DFT results

With PBEsol+D3+SOC, we obtain for CdSiS3 [P3m1, No. 156] a D(EF) of 0.310 states/eV per atom. With PBE, we obtain for the (010) facet of TaTiSi2 [Pmc2_1, No. 26] (10.0 Å thick film) a D(EF) of 0.501 states/eV per atom. With rev-vdW-DF2, we obtain for a sheet of 2H-vanadium ditelluride (2 monolayers) a D(EF) of 0.222 states/eV per atom, an electron spin polarization in an energy window around EF of -36.93 % and a maximum site-projected spin moment of 0.931 Bohr magnetons. Calculations on alpha-MoSi2 [I4/mmm] with vdW-DF-C09 yield a D(EF) of 0.082 states/eV per atom.